Calculated properties

* rhombohedral Li16Nb2N8O (#148), +1.6% biaxial strain parallel to (0001), zero out-of-plane strain: AM05 theoretical smallest direct gap 3.444 eV
* Y2ScInN4 (Pmmm), +6.75% shear strain between [100] and [010]: TPSS theoretical smallest direct gap 0.503 eV
* orthorhombic In2Ga3P2As3 (#44), pressure: 1 GPa: GGA-PBEsol theoretical smallest direct gap 0.352 eV
* wurtzite magnesium telluride, biaxially strained by +1% in the (0001) plane: HSE06 theoretical smallest direct gap 3.016 eV; vs experiment: unstrained MgTe (β, wurtzite, P63mc): band gap = 3.49 eV (direct)